ordered Zn0.25Cd0.75S0.25Te0.75 (P3m1, trigonal) by PET-OMat-S (machine-learned potential) → heat of formation -0.43 eV/atom
ordered Hf0.25Ti0.75O2 (Immm, orthorhombic), +1.6% [100] uniaxial strain, lateral dimensions fixed by r2SCAN → theoretical band gap 2.31 eV
ordered ScP0.5Sb0.5 (P63/mmc, hexagonal) by PET-OMat-S (machine-learned potential) → K0 78 GPa
Mo3InO9 (P6mm, hexagonal), ε_[0001] = +3.6%, uniaxial by vdW-DF-cx → theoretical band gap 0.00 eV